Q: What does Boltzmann equation in PET-OMat (on a structure that the potential relaxed and DFT didn't) give for Ce1 O4 Se2 Th2 (I4mm) (temperature: 300)?
A: The isotropic average of the lattice thermal conductivity κl at 300 K from MLP-based BTE calculations is 4.80 W/(m·K), the largest principal value of the lattice thermal conductivity tensor at 300 K (machine learning interatomic potential, phonon BTE) is 6.20 W/(m·K), the κL along the lowest-κ direction at 300 K (MLIP, BTE) is 2.10 W/(m·K), the κph anisotropy ratio (max/min, 300 K, MLFF + BTE) is 3.00, the direction-averaged LTC in the isotopically pure limit at 300 K (MLP-based phonon BTE) is 4.90 W/(m·K) and the average fractional linewidth Γ/ω at T = 300 K from the phonon BTE with an ML potential is 2.4 %.